{"compound": "LaZr2Ga2", "space_group": "I4/mmm", "system": "(100) surface, 6.4 Å film", "method": "GGA-PBEsol", "work function φ [eV]": 3.39}
{"compound": "Al2In13Ga9Se24", "space_group": "#157", "system": "dopants close together", "method": "rVV10", "calculated energy gap between occupied and unoccupied states [eV]": 0.037}